Simulation summary

r2SCAN+rVV10 gives the etch step (*Si)2(*SiH)SiH + HF(g) + H2O(g) → (*Si)2(*SiH)SiF + H2(g) + H2O(g) (HF replacing H, with H2O as the proton's relay) on silicon (100)-(2×1) with a single hydrogen on each dimer atom (1.18 nm² cell) a r(Si-F) at the TS, bond formed of 1.80 Å, a r(O-H) at the TS, bond formed of 1.01 Å, a H-H distance at the transition state (a bond that the reaction forms) of 1.12 Å, a fluorine-hydrogen distance in the transition-state geometry, for the bond that breaks of 1.61 Å, an oxygen-hydrogen distance in the transition-state geometry, for the bond that breaks of 1.14 Å and a silicon-hydrogen distance in the transition-state geometry, for the bond that breaks of 1.62 Å.